crystal & space group & case & functional & remark & result \\
\hline
Si₄₂C₁₀O₆₄ model of amorphous silicon oxycarbide containing 9 at.% carbon and no hydrogen & - & reaction Si-C + HF → Si-F + H-C of one molecule with one Si-C bond, for cleavage of one typical Si–C bond of length 1.89 Å, Si center bound to 2 O and 2 C, departing C bound to 4 Si, angles at C of 84°, 103° and 112° to the bond & r2SCAN+rVV10 & this method missed its lab check on reaction energies; the glass is a bond-switching model & ΔGr (T = 25 °C, pi = 1 bar for every gas) 0.06 eV; ΔGr (T = 400 °C, pi = 1 bar for every gas) 0.68 eV; ΔGr (T = 900 °C, pi = 1 bar for every gas) 1.48 eV \\
N on O's site in amorphous InGaZnO4 (cooled at 270 K/ps) & - & at an O site originally bonded to Ga at 1.88 Å, In at 2.08 Å, Zn at 2.28 Å, In at 2.36 Å & DD-PBE0 & a learned potential made the glass; not checked against measurements, and a related check on crystals missed; a single hole may be bound too weakly; one site in one model; includes a lasting rearrangement of the glass & defect correlation energy U_eff 0.15 eV \\
β-Si3N4 & P63/m & interstitial H, charge -1 & HSE06 & its small supercell probably lowers the symmetry & H–Si interatomic distance (2 closest Si neighbours) 1.59 Å; H–Si bond-stretching stiffness for each of the 2 Si atoms closest to H 4.8 eV/Å²; H–N interatomic distance (2 closest N neighbours) 2.09 Å; H–N bond-stretching stiffness for each of the 2 N atoms closest to H 4.6 eV/Å²; interatomic distance r(H–N) to the 3rd closest N atom 2.10 Å; spring constant for stretching between hydrogen and the 3rd closest nitrogen atom 4.1 eV/Å² \\
reaction Rh(chd)* → Rh* + chd* on Rh(111) & - & chd: 1,3-cyclohexadiene & RPBE//rev-vdW-DF2 & this method puts whole depositions too far uphill & energy of reaction with all species adsorbed separately 0.85 eV \\
reaction Ir(C₂H₅)(CO)₃* + H* → Ir(CO)₃* + C₂H₆* on the Ir(111) surface & - & - & harmonic transition-state theory on optB88-vdW//rev-vdW-DF2 & the same calculation in rev-vdW-DF2 missed its lab check on barriers; the barrier may be far too high, as the path may not begin at the reactant's lowest pose; only an estimate, as no saddle converged & log10(k_rev/s⁻¹) at 300 °C, per site at unit coverages 1.4 \\
Al & Fm3̄m & brittle cleavage on a (111) plane containing an interstitial nitrogen layer, 1 N per 4 primitive in-plane unit cells (planar density 3.63 × 10¹⁴ cm⁻²), electrically neutral cell, cleaved between layers initially 2.30 Å apart, N on the relaxed fracture surface & r2SCAN & - & partial charge on nitrogen from Bader analysis -2.30 e; closest N-Al contact 1.826 Å; N height above the topmost host atom 0.72 Å \\
MoSi₂ & I4/mmm & substitutional Cu on the Mo site at a stacking fault on the (110) plane, one half-crystal displaced by 1/4[11̄1] relative to the other & r2SCAN & not checked against measurements & E_seg at the site nearest the fault plane, negative for binding 0.683 eV; segregation energy at the lowest-energy site near the fault (negative = bound) -0.183 eV \\
the reaction MoF* → Mo* + F* on Mo(111) & - & - & harmonic transition-state theory on RPBE//rev-vdW-DF2 & - & log10 of the forward rate coefficient in s⁻¹ at 200 °C 8.5; log10 of the forward rate coefficient in s⁻¹ at 300 °C 9.2; log10 of the forward rate coefficient in s⁻¹ at 400 °C 9.8; log10(k_rev/s⁻¹) at 300 °C, per site at unit coverages 10.5 \\
C & Fd3̄m & pure shear stress on the (111) plane in the [1̄1̄2] direction & r2SCAN & - & shear force per unit deformed area at 21% shear strain 115.5 GPa; shear force per unit deformed area at 24.5% shear strain 130.7 GPa; shear force per unit deformed area at 26.2% shear strain 135.4 GPa; shear force per unit deformed area at 27.1% shear strain 137.6 GPa; shear force per unit deformed area at 27.6% shear strain 138.2 GPa \\
amorphous SiO2 of low density & - & one Ne atom, at one cell's lowest site, centred 3.08 Å from the nearest atom of the undisturbed glass, closest contact Ne to O 3.08 Å & r2SCAN+rVV10 & not checked against measurements; the glass is a bond-switching model & dissolution energy (referenced to the free gas, negative if favorable) -0.13 eV; zero-point vibrational energy (ZPVE) correction to the solution energy 0.01 eV \\
Nb₄CoP & P4/mcc & geometry optimized at the r²SCAN level & r2SCAN+SOC & - & resistivity–mean free path product for transport along a, constant-λ approximation 23.2 ×10⁻¹⁶ Ω m²; resistivity–mean free path product for transport along c, constant-λ approximation 19.3 ×10⁻¹⁶ Ω m²; product of bulk resistivity and electron mean free path ρ0λ (constant λ, conductivity averaged over directions) 21.7 ×10⁻¹⁶ Ω m² \\
bare monoclinic HfO2(-111) & - & etch step *Hf + *OH + HF(g) → *Hf-F + H2O(g) (HF turning OH into H2O; once the site has reacted with 1 HF), 1.31 nm² cell & r2SCAN+rVV10 & - & equilibrium length of the newly formed Hf-F bond in the optimized product structure 2.13 Å \\
the first intermediate in the aqueous cleavage of the Si-O bond of Si(OSiH3)(OH)2-OSiH3 (a cluster model of SiO2) by water (helped by H3PO4) & - & 3 further explicit waters, etchant at 1 mol/L, associative path; at this point: adduct & ωB97M-V/SMD//B3LYP-D4 & - & Wiberg bond order between the central Si and the leaving O 0.60; q_IAO(central Si) 1.87 e; IAO partial charge of the leaving oxygen atom -1.02 e \\
Ca,O-codoped wurtzite AlN with 4.17% of the cation sites occupied by Ca and 4.17% of the anion sites by O & - & relaxed lattice parameters and positions (zero stress), one Al₄₆Ca₂N₄₆O₂ SQS, no configurational averaging & r2SCAN+rVV10 & - & ε11^S (static, ⊥ c) 7.88; low-frequency dielectric constant for E ∥ c, clamped cell 9.51 \\
Si & - & Mnᵢ, charge 0, spin 3/2, about C3v symmetry, nucleus: Si with 4 Si at 2.34 to 2.42 Å and 1 Mn at 2.43 Å, 2.43 Å from the atom with the most spin, mean of 3 alike & r2SCAN on HSE06 geometries & - & net spin within the atom's Voronoi cell 0.050 electrons \\
N on O's site in amorphous In-Ga oxide (In:Ga = 1:1) & - & at an O site originally bonded to Ga at 1.83 Å, In at 2.09 Å, In at 2.10 Å, Fermi level at the conduction band minimum, against ½N2 and ½O2 & HISS & a learned potential made the glass; not checked against measurements, and a related check on crystals missed; one site in one model; includes a lasting rearrangement of the glass & formation energy in charge state +1 7.46 eV \\
gas-phase fragmentation of the Ta(NH₂)⁻ anion to Ta⁻ + NH₂ & - & - & ωB97M-V//ωB97X-D3(BJ) & not checked against measurements; an atom's spin-orbit lowering may be too small & 0 K dissociation energy 4.24 eV \\
gas-phase dissociation RhCp(NMe3)⁺ → Rh(NMe3)⁺ + Cp & - & - & ωB97M-V//ωB97X-D3(BJ) & not checked against measurements; a ground state's spin is unsure & 0 K dissociation energy 3.51 eV \\
shorted metal-ferroelectric-metal structure of Pca2_1 Hf₀.₅Zr₀.₅O₂(111) with Ru(0001) as top and bottom electrodes & - & 6 cation planes thick, ordered alloy, hcp Ru strained to fit the film, abrupt single-domain model, polarization counted from cubic fluorite, with 1 O added for each outermost cation at its top interface, polarized toward the top interface & TASK on r2SCAN+rVV10 geometries & not checked against measurements & change in electron barrier height at the top interface relative to the stoichiometric interface 0.73 eV \\
CH3NH2 adsorbed on Si-terminated CoSi2(111) & - & - & rev-vdW-DF2 & - & shortest N–Si bond length between adsorbate and surface 1.98 Å; intramolecular C–H bond length of the adsorbed species 1.10 Å; intramolecular C–N bond length of the adsorbed species 1.49 Å; intramolecular N–H bond length of the adsorbed species 1.03 Å \\
ZnS & F4̄3m & intrinsic stacking fault (ISF) on (111), 3% compressive strain normal to the plane, including the work done against the constant normal stress & r2SCAN & not checked against measurements & planar fault energy 22.1 mJ/m² \\
one iridium atom on an unsupported, defect-free monolayer of 1T-PtSe₂ & - & - & HSE06+rVV10 on r2SCAN+rVV10 geometries & the same calculation in r2SCAN+rVV10 missed its lab check; may not be converged & ΔETS for atom permeation, referenced to the gas-phase atom -2.48 eV \\
Y-doped m-Hf₀.₅Zr₀.₅O₂ (P21/c), 12.5 cat% Y, with 3.12% compensating O vacancies & - & lattice-matched to the polar phase's (001) plane under 0% biaxial strain, own minimum-energy orientation, cation disorder from a single Hf₁₄Zr₁₄Y₄O₆₂ SQS & HSE06 on r2SCAN+rVV10 geometries & not checked against measurements & theoretical bandgap (counting any defect levels) 5.2 eV \\
a free-standing (-111) film of 5 cation layers cut from monoclinic (P21/c) Hf0.5Zr0.5O2 & - & Hf and Zr in alternate planes, with 2 H2O taken up on each face per 44 Å² cell & r2SCAN+rVV10 & not checked against measurements; sensitive to the arrangement of H & bond length averaged over cation layer 1 counting inward from the surface with the higher vacuum level E_vac 2.138 Å; bond length averaged over cation layer 2 counting inward from the surface with the higher vacuum level E_vac 2.133 Å; bond length averaged over cation layer 3 counting inward from the surface with the higher vacuum level E_vac 2.132 Å; bond length averaged over cation layer 4 counting inward from the surface with the higher vacuum level E_vac 2.133 Å; bond length averaged over cation layer 5 counting inward from the surface with the higher vacuum level E_vac 2.136 Å \\